DFT results

beta-silicon nitride, pair made of Ge substituting for Si and a Si vacancy defect, ground-state configuration in each charge state
functional: DD-r²SCAN
remark: not checked against measurements
relaxation volume (charge -1, Fermi level at the valence band top): 2.2 Å³
relaxation volume (charge -1, Fermi level at the conduction band bottom): 0.0 Å³

diamond cubic silicon [Fd3̄m], pair made of B at a substitutional site and a Na interstitial, ground-state configuration in each charge state
functional: DFT (r2SCAN)
relaxation volume (charge 0): -1.8 Å³
slope of the formation energy with tensile biaxial strain in the (001) plane (charge 0): 14 meV/%
slope of the formation energy with tensile strain under uniaxial stress along [110] (charge 0, minimum over orientations): -1 meV/%
slope of the formation energy with tensile strain under uniaxial stress along [110] (charge 0, maximum over orientations): 14 meV/%

4H-silicon carbide, pair made of antisite C on the Si sublattice and O substituting for C, ground-state configuration in each charge state
functional: DFT (r2SCAN)
remark: not checked against measurements
relaxation volume (charge +1, Fermi level at the valence band top): -7.9 Å³
relaxation volume (charge +1, Fermi level at the conduction band bottom): -7.5 Å³
slope of the formation energy with tensile biaxial strain in the (001) plane (charge +1, Fermi level at the valence band top): 92 meV/%
slope of the formation energy with tensile strain under uniaxial stress along [100] (charge +1, Fermi level at the valence band top, minimum over orientations): -24 meV/%
slope of the formation energy with tensile strain under uniaxial stress along [100] (charge +1, Fermi level at the valence band top, maximum over orientations): 158 meV/%

w-aluminum nitride, pair made of Hf substituting for Al and O substituting for N, ground-state configuration in each charge state
functional: hybrid DFT (HSE06)
remark: not checked against measurements
relaxation volume (charge -1, Fermi level at the valence band top): 13.0 Å³
relaxation volume (charge -1, Fermi level at the conduction band bottom): 6.0 Å³
slope of the formation energy with tensile biaxial strain in the (001) plane (charge -1, Fermi level at the valence band top): -349 meV/%
slope of the formation energy with tensile strain under uniaxial stress along [100] (charge -1, Fermi level at the valence band top, minimum over orientations): -136 meV/%
slope of the formation energy with tensile strain under uniaxial stress along [100] (charge -1, Fermi level at the valence band top, maximum over orientations): -118 meV/%